We ran HSE06 on CdMnS$_{2}$ (space group No. 8) and found that its net moment is 0.00 μB per atom.